| crystal | space group | functional | result |
|---|---|---|---|
| KUI2Br8 | P-1 | r2SCAN+rVV10 | K 3p electron count per atom (filled states) 6.0; K 3p-band center vs. VBM (occupied states) -12.62 eV; U 6d electron count per atom (filled states) 2.5; U 5f electron count per atom (filled states) 2.8; U 5f-band center vs. VBM (occupied states) -1.23 eV; I 5p electron count per atom (filled states) 4.9 |
| Pd6SbTe2 | I4mm | r²SCAN | Te 5s electron count per atom (filled states) 1.8; occupied Te 5s band center relative to the Fermi level -12.18 eV; Te 5p electron count per atom (filled states) 4.1; occupied Te 5p band center relative to the Fermi level -4.04 eV |
| Cs2PbO3 | Cmcm | r²SCAN | O 2p electron count per atom (filled states) 5.0; O 2p-band center vs. VBM (occupied states) -1.01 eV |
| Ta3SeI3Br4 | P3m1 | r2SCAN+rVV10 | Br 4p electron count per atom (filled states) 5.2; Br 4p-band center vs. VBM (occupied states) -4.19 eV |
| RhCoLa2 | Amm2 | r²SCAN | Rh 4d electron count per atom (filled states) 8.4; occupied Rh 4d band center relative to the Fermi level -2.38 eV |
| kamchatkite KCu3O9S2Cl | Pnma | r2SCAN+U | Cl 3p electron count per atom (filled states) 5.6; Cl 3p-band center vs. VBM (occupied states) -1.91 eV; O 2p electron count per atom (filled states) 5.0; O 2p-band center vs. VBM (occupied states) -3.35 eV |
| Co3RhSb4 | P2/m | r²SCAN | Sb 5p electron count per atom (filled states) 3.4; occupied Sb 5p band center relative to the Fermi level -3.94 eV |
| Sn3CuCa | Cmmm | r²SCAN | Cu 3d electron count per atom (filled states) 9.7; occupied Cu 3d band center relative to the Fermi level -3.87 eV; Sn 5s electron count per atom (filled states) 1.5; occupied Sn 5s band center relative to the Fermi level -7.68 eV; Sn 5p electron count per atom (filled states) 3.0; occupied Sn 5p band center relative to the Fermi level -3.08 eV |
| GaZn3Mg2 | Cm | r²SCAN | Zn 3d electron count per atom (filled states) 10; occupied Zn 3d band center relative to the Fermi level -7.78 eV; Ga 4s electron count per atom (filled states) 1.7; occupied Ga 4s band center relative to the Fermi level -6.77 eV; Ga 4p electron count per atom (filled states) 3.7; occupied Ga 4p band center relative to the Fermi level -3.18 eV |
| Na3VO3Se | R3c | r²SCAN | V 3d electron count per atom (filled states) 3.1; V 3d-band center vs. VBM (occupied states) -3.24 eV; O 2p electron count per atom (filled states) 4.9; O 2p-band center vs. VBM (occupied states) -2.54 eV; Se 4p electron count per atom (filled states) 5.0; Se 4p-band center vs. VBM (occupied states) -0.57 eV |
| ordered Ga0.75Al0.25 | Imm2 | r²SCAN | Ga 4s electron count per atom (filled states) 1.2; occupied Ga 4s band center relative to the Fermi level -5.26 eV; Ga 4p electron count per atom (filled states) 1.9; occupied Ga 4p band center relative to the Fermi level -4.46 eV; Al 3p electron count per atom (filled states) 1.8; occupied Al 3p band center relative to the Fermi level -4.86 eV |
| C13H12Br2N4OPb | P-1 | r2SCAN+rVV10 | O 2p electron count per atom (filled states) 4.6; O 2p-band center vs. VBM (occupied states) -3.70 eV; N 2p electron count per atom (filled states) 3.4; N 2p-band center vs. VBM (occupied states) -4.85 eV; H 1s electron count per atom (filled states) 0.7; H 1s-band center vs. VBM (occupied states) -6.18 eV |
| BiSn4Sb5 | I4/mmm | r2SCAN+rVV10 | Sn 5s electron count per atom (filled states) 1.6; occupied Sn 5s band center relative to the Fermi level -6.89 eV; Sn 5p electron count per atom (filled states) 2.3; occupied Sn 5p band center relative to the Fermi level -3.45 eV; Bi 6s electron count per atom (filled states) 1.9; occupied Bi 6s band center relative to the Fermi level -11.11 eV |
| SnInRh2 | P4/mmm | r²SCAN | Sn 5s electron count per atom (filled states) 1.2; occupied Sn 5s band center relative to the Fermi level -8.78 eV; Sn 5p electron count per atom (filled states) 2.5; occupied Sn 5p band center relative to the Fermi level -4.65 eV |
| MnW3Nb4 | P4/mmm | r²SCAN | Nb 4d electron count per atom (filled states) 4.3; occupied Nb 4d band center relative to the Fermi level -2.19 eV; W 5d electron count per atom (filled states) 4.9; occupied W 5d band center relative to the Fermi level -2.07 eV; Mn 3d electron count per atom (filled states) 5.7; occupied Mn 3d band center relative to the Fermi level -2.06 eV |
| Al2Cr3VC2 | P3m1 | r²SCAN | C 2p electron count per atom (filled states) 3.2; occupied C 2p band center relative to the Fermi level -4.89 eV |
| VSrTeO6 | P-31c | r²SCAN | V 3d electron count per atom (filled states) 2.9; V 3d-band center vs. VBM (occupied states) -3.71 eV; Te 5s electron count per atom (filled states) 0.7; Te 5s-band center vs. VBM (occupied states) -10.68 eV; Te 5p electron count per atom (filled states) 1.2; Te 5p-band center vs. VBM (occupied states) -6.92 eV |
| Ru2GeSi | P4/mmm | r²SCAN | Si 3p electron count per atom (filled states) 2.5; occupied Si 3p band center relative to the Fermi level -5.36 eV |
| HgCeCsTe3 | Cmcm | r2SCAN+rVV10 | Cs 5p electron count per atom (filled states) 6.0; Cs 5p-band center vs. VBM (occupied states) -8.97 eV; Ce 5d electron count per atom (filled states) 1.8; Ce 4f electron count per atom (filled states) 1.3; Ce 4f-band center vs. VBM (occupied states) -0.18 eV; Hg 5d electron count per atom (filled states) 9.9 |
| AlBe3H9 | Cc | r²SCAN | Al 3p electron count per atom (filled states) 1.5; Al 3p-band center vs. VBM (occupied states) -2.77 eV; H 1s electron count per atom (filled states) 1.1; H 1s-band center vs. VBM (occupied states) -2.35 eV |
| AuAgHf | I4mm | r²SCAN | Hf 5d electron count per atom (filled states) 3.2; occupied Hf 5d band center relative to the Fermi level -3.07 eV; Ag 4d electron count per atom (filled states) 9.7; occupied Ag 4d band center relative to the Fermi level -5.96 eV; Au 5d electron count per atom (filled states) 9.5; occupied Au 5d band center relative to the Fermi level -5.72 eV |
| PuCd2HgO6 | P1 | r2SCAN+U | Hg 5d electron count per atom (filled states) 9.8; Hg 5d-band center vs. VBM (occupied states) -5.67 eV; Cd 4d electron count per atom (filled states) 9.9; Cd 4d-band center vs. VBM (occupied states) -7.21 eV; Pu 6d electron count per atom (filled states) 1.7; Pu 6d-band center vs. VBM (occupied states) -3.97 eV |
| GeBSe4 | I41/a | r2SCAN+rVV10 | Ge 4s electron count per atom (filled states) 1.3; occupied Ge 4s band center relative to the Fermi level -10.10 eV; Ge 4p electron count per atom (filled states) 2.3; B 2p electron count per atom (filled states) 2.4; Se 4p electron count per atom (filled states) 4.2; occupied Se 4p band center relative to the Fermi level -3.18 eV |
| CuGeSbO5 | C2/c | r²SCAN | Cu 3d electron count per atom (filled states) 9.7; Cu 3d-band center vs. VBM (occupied states) -0.93 eV; Ge 4s electron count per atom (filled states) 0.6; Ge 4s-band center vs. VBM (occupied states) -10.38 eV; Ge 4p electron count per atom (filled states) 1.0; Ge 4p-band center vs. VBM (occupied states) -7.21 eV |
| Ruddlesden–Popper Ti3Ag2La2O10 | - | r²SCAN | Ag 4d electron count per atom (filled states) 9.9; Ag 4d-band center vs. VBM (occupied states) -1.40 eV; La 5d electron count per atom (filled states) 1.1; La 5d-band center vs. VBM (occupied states) -3.10 eV; La 4f electron count per atom (filled states) 0.2; La 4f-band center vs. VBM (occupied states) -2.03 eV |
| Ga6Ni10B | P-31m | r²SCAN | Ni 3d electron count per atom (filled states) 8.9; occupied Ni 3d band center relative to the Fermi level -2.06 eV; Ga 4s electron count per atom (filled states) 1.2; occupied Ga 4s band center relative to the Fermi level -7.44 eV; Ga 4p electron count per atom (filled states) 2.5; occupied Ga 4p band center relative to the Fermi level -4.26 eV |
| AgTl3F6 | C2/m | r²SCAN | F 2p electron count per atom (filled states) 5.6; F 2p-band center vs. VBM (occupied states) -3.73 eV |
| Nb2La2Ge2N | I4/mmm | r²SCAN | La 5d electron count per atom (filled states) 2.1; occupied La 5d band center relative to the Fermi level -1.99 eV; La 4f electron count per atom (filled states) 0.2; occupied La 4f band center relative to the Fermi level -1.52 eV; Nb 4d electron count per atom (filled states) 3.8; occupied Nb 4d band center relative to the Fermi level -2.61 eV |
| U3RaK4O12 | R-3m | r²SCAN | K 3p electron count per atom (filled states) 6.0; K 3p-band center vs. VBM (occupied states) -12.14 eV; U 6d electron count per atom (filled states) 1.8; U 6d-band center vs. VBM (occupied states) -3.10 eV; U 5f electron count per atom (filled states) 2.5; U 5f-band center vs. VBM (occupied states) -1.80 eV |
| ordered Cd0.5Zn0.5SnSb2 | I-4 | r2SCAN+rVV10 | Sn 5p electron count per atom (filled states) 2.4; Sb 5s electron count per atom (filled states) 1.7; Sb 5s-band center vs. VBM (occupied states) -9.45 eV; Sb 5p electron count per atom (filled states) 3.8; Sb 5p-band center vs. VBM (occupied states) -2.63 eV |
| TiCuBi | Pmma | r2SCAN+rVV10 | Bi 6p electron count per atom (filled states) 3.5; occupied Bi 6p band center relative to the Fermi level -2.73 eV |
| GaNi6Hf2 | P-3m1 | r²SCAN | Ga 4p electron count per atom (filled states) 2.7; occupied Ga 4p band center relative to the Fermi level -3.99 eV |